rhombohedral Cd6HgSeTe6 (space group No. 160) by r²SCAN => length of lattice vector a 4.599 angstrom, c-axis lattice parameter 78.72 angstrom
AgCu3 (space group P4/mmm) by GGA-PBEsol => mean atomic volume 13 A^3/atom
MnRhSi (space group Pnma), Ni substituting for Rh, 12.5% Ni by LDA => density of states within about 0.4 eV of the Fermi energy 0.638 states/eV per atom, spin polarization around the Fermi energy -25.11 %, total spin magnetic moment of the cell 24.88 μB, largest local magnetic moment (spin contribution) 3.187 μB
rhombohedral InSnSb (space group No. 160), (11-20) facet, d_slab = 8.5 Å by LDA (remark: doubtful: it includes the strain energy of another functional's geometry) => surface energy 0.5 J m⁻²
orthorhombic Ba2MgAsSb (space group No. 36), (100) facet, d_slab = 4.7 Å by HSE => ionization energy 2.8 eV
tetragonal ScCo4Al3 (space group No. 123), neutral aluminum vacancy (VAl) (site 3 of 3), simulation box of 32 atoms by GGA-PBEsol => density of states within about 0.4 eV of the Fermi energy 0.502 states/eV per atom
CrAu12Ag3 (space group P4/mmm), neutral Ag vacancy (site 2 of 2), 32-atom cell, from the pure elements by GGA-PBEsol => E_f 0.7 eV
rhombohedral SnGe4Se4Te (space group No. 160) by HSE => calculated minimum vertical band gap 0.694 eV
hexagonal Ti3IrPdIn3 (space group No. 174), substitutional zirconium on the titanium site (ZrTi), site fraction 1/9 by PET-OMat-S (machine-learned potential) => ΔE_sub -0.2 eV
rhombohedral PbSnSeTe (space group No. 166) by r²SCAN => length of lattice vector a 4.439 angstrom, c-axis lattice parameter 43.45 angstrom
trigonal RaCoO6At (space group No. 149) by HSE12 => calculated minimum vertical band gap 3.507 eV, harmonic mean of the directional hole effective masses 2.997 m_e
monoclinic NbTi2TeSe5 (space group No. 8) by HSE (remark: doubtful: it includes the strain energy of another functional's geometry) => formation enthalpy -1.1 eV per atom